First-principles data

- cubic lead zirconium oxide in Pm-3m: r2SCAN average electron effective mass 0.29 m0